Calculated properties

HSE06 ΔSCF on r2SCAN+rVV10 geometries gives a C atom (bonded to 3 H and C; one of 6 alike) of intact adsorbed Al(iPr)3 on silanol-terminated SiO2 (α-cristobalite, (101) face) with 4.9 single ≡Si–OH sites per nm² (coverage = 0.61/nm2) (remark: its lab check passed, but had no case like this) a core-level C 1s binding energy (from the vacuum level of the adsorbate-free surface, calibrated to one measured line) of 289.23 eV.